## TiRuCu4 in F-43m, on the lattice of TiAgCu4
r²SCAN+rVV10 results
N(E) within ~0.2 eV of E_F: 1.031 states/eV per atom

## tetragonal LaPdGa2Si in I4mm
DFT-PBEsol results
N(E) within ~0.2 eV of E_F: 0.329 states/eV per atom
arithmetic mean of the Voigt and Reuss shear moduli: 46.51 GPa
Young's modulus (Voigt–Reuss–Hill average): 120.6 GPa
second-order elastic constant C11: 143.4 GPa
second-order elastic constant C12: 71.48 GPa
second-order elastic constant C13: 77.92 GPa

## orthorhombic YRhZn in Cmcm
DFT (r2SCAN) results
N(E) within ~0.2 eV of E_F: 0.481 states/eV per atom
polarization-averaged intraband plasma energy: 4.168 eV
⟨ρλ⟩ (orientational average): 15.11 10⁻¹⁶ Ω m²

## cubic FeIr7 in Fm-3m
DFT-PBEsol results
remark: not the ground state; doubtful
N(E) within ~0.2 eV of E_F: 1.074 states/eV per atom

## ZnNi2Sb in Fm-3m
OFR2 results
N(E) within ~0.2 eV of E_F: 0.351 states/eV per atom
Fermi-surface average of v_F: 6.952 10⁵ m/s

## hexagonal TiVP in P-62m
DFT-PBEsol results
N(E) within ~0.2 eV of E_F: 1.250 states/eV per atom
arithmetic mean of the Voigt and Reuss shear moduli: 105.8 GPa
Young's modulus (Voigt–Reuss–Hill average): 270.0 GPa
second-order elastic constant C11: 340.3 GPa
second-order elastic constant C12: 149.9 GPa
second-order elastic constant C13: 135.6 GPa

## Ge2Sn4SiC in Amm2, -0.8% uniaxial strain along [100]
hybrid DFT (HSE06) results
N(E) within ~0.2 eV of E_F: 0.084 states/eV per atom
strain energy: 0.338 meV atom⁻¹
σ_uniaxial (tensile > 0): -0.667 GPa

## Pb2MnO2Cl2 in I4/mmm
r²SCAN+rVV10 results
N(E) within ~0.2 eV of E_F: 0.086 states/eV per atom
spin polarization near the Fermi level: 26.63 %
max. atomic spin moment m_s: 4.166 μ_B

## tetragonal Y2CuAgC in P4/mmm
MS-PBEl results
N(E) within ~0.2 eV of E_F: 0.696 states/eV per atom

## LaPtGa in P63/mmc
DFT-PBEsol results
N(E) within ~0.2 eV of E_F: 0.726 states/eV per atom
polarization-averaged intraband plasma energy: 4.072 eV
Drude ħω_p (ab-plane component): 3.877 eV
unscreened plasma frequency along c: 4.438 eV
⟨ρλ⟩ (orientational average): 14.14 10⁻¹⁶ Ω m²
bulk resistivity × MFP, basal plane: 15.52 10⁻¹⁶ Ω m²

## cubic HgS in Fm-3m, in the PbS lattice
HISS results
N(E) within ~0.2 eV of E_F: 0.407 states/eV per atom
Fermi-surface average of v_F: 3.612 10⁵ m/s

## B33 HfPt in Cmcm
hybrid DFT (HSE06) results
N(E) within ~0.2 eV of E_F: 0.391 states/eV per atom
Fermi-surface average of v_F: 4.881 10⁵ m/s

## trigonal Hf2O in P-3m1, in the Ti2O lattice
PBEsol+SOC results
N(E) within ~0.2 eV of E_F: 0.226 states/eV per atom
Fermi-surface average of v_F: 6.155 10⁵ m/s

## Sr2Y in I4/mmm
HISS results
remark: doubtful: the average over energy may be far from the value at the Fermi level itself, and can even change the other way
N(E) within ~0.2 eV of E_F: 1.401 states/eV per atom

## trigonal In2Se in P-3m1
HSEsol results
N(E) within ~0.2 eV of E_F: 0.270 states/eV per atom
Fermi-surface average of v_F: 9.381 10⁵ m/s

## tetragonal WMo5Pt2 in P-4m2
DFT (r2SCAN) results
remark: doubtful
N(E) within ~0.2 eV of E_F: 1.000 states/eV per atom